Simulation summary

With DFT-LDA, we obtain for HfZrV₂H₈ (R3̄m) (remark: doubtful: it includes the strain energy of another functional's geometry) an energy of mixing from ZrVH4 and HfVH4 in the R-3m structure of 0.111 meV/atom.